Simulation summary

Sc-Ir-Zn compound Sc3IrZn2 (space group #65) by r2SCAN meta-GGA => electrons per atom (filled shells, Sc 3d) 2.0, band centre from the Fermi level (filled shells, Sc 3d) -2.08 eV, electrons per atom (filled shells, Ir 5d) 8.1, band centre from the Fermi level (filled shells, Ir 5d) -3.04 eV, electrons per atom (filled shells, Zn 3d) 9.9, band centre from the Fermi level (filled shells, Zn 3d) -7.35 eV